Simulation summary

We ran HSE06 on the neutral point defect As_Al (next to 6 As) in ordered AlP0.5As0.5 (No. 166) (32-atom supercell) and found that its N(E) within ~0.4 eV of E_F is 0.224 states/eV per atom.

We ran r2SCAN on Cr substituting for Al in V2AlC MAX phase (P63/mmc) (25% Cr) and found that its N(E) within ~0.4 eV of E_F is 0.544 states/eV per atom.

In experiments on FeSr2O3 (phase not stated), the ordered moment is 3.1 μB (for Fe). We ran PBEsol on FeSr2O3 (No. 71) (remark: doubtful: the moment doesn't fit the electron count, so bands are partly filled on this k-mesh) and found that its N(E) within ~0.4 eV of E_F is 0.444 states/eV per atom, its spin polarization near E_F is -75.96 % and its maximum site-projected spin moment is 2.327 Bohr magnetons.

When the point defect Mo_V (site 3 of 3) in RhV3Ta4 (No. 123) (1 out of 12) is calculated with r2SCAN+rVV10, the N(E) within ~0.4 eV of E_F is 1.005 states/eV per atom.

We ran HSE06 on Pt2IrTi (No. 123) and found that its N(E) within ~0.4 eV of E_F is 0.416 states/eV per atom.

When the neutral point defect In_Ag in InAgCa2 (No. 225) (32-atom supercell) is calculated with BEEF-vdW, the N(E) within ~0.4 eV of E_F is 0.624 states/eV per atom.

When the point defect As_Si (next to 1 Mo, 5 Si and 4 W) in MoW2HfSi8 (No. 69) (1 out of 16) is calculated with LDA, the N(E) within ~0.4 eV of E_F is 0.279 states/eV per atom.

We ran BEEF-vdW on ReSnS3Se (No. 12) and found that its N(E) within ~0.4 eV of E_F is 0.289 states/eV per atom.

We ran HSE06 on the point defect Sb_Ta in MoTaSi2C4 (No. 156) (1 out of 4) and found that its N(E) within ~0.4 eV of E_F is 0.237 states/eV per atom.

We ran r2SCAN+rVV10 on the neutral point defect Ca_Co in Co4LaCa (No. 216) (24-atom supercell) and found that its N(E) within ~0.4 eV of E_F is 0.839 states/eV per atom, its spin polarization near E_F is -50.30 %, its net magnetic moment of the simulation cell (spin only) is 16.3 Bohr magnetons and its maximum site-projected spin moment is 1.513 Bohr magnetons.

When the neutral point defect V_Zr in ZrSc2MgO (No. 123) (40-atom supercell) is calculated with BLYP, the N(E) within ~0.4 eV of E_F is 0.738 states/eV per atom.

When Zn4Sc3Si2 (No. 189) is calculated with HSE06, the N(E) within ~0.4 eV of E_F is 0.275 states/eV per atom, the G_VRH is 78.32 GPa, the isotropic Young's modulus in the Voigt–Reuss–Hill (VRH) scheme is 185.5 GPa, the C11 is 189.5 GPa, the C12 is 41.97 GPa and the C13 is 59.45 GPa.